Simulation summary

1T-TiS2 in #164
functional: r²SCAN+rVV10
density: 3.22 g/cm³
energy relative to competing phases: -27 meV per atom
E_coh per atom: 5.20 eV atom⁻¹
experiment: density 3.22 g/cm³ (293 K), cohesive energy 4.94 eV per atom (heats of formation)